{"formula": "zinc blende gallium monoarsenide", "case": "substitutional fluorine on the arsenic site (FAs), neutral, F relaxed off the site, like an interstitial beside a vacancy", "xc": "DFT (r2SCAN)", "F off-site displacement Δr [Å]": 1.17}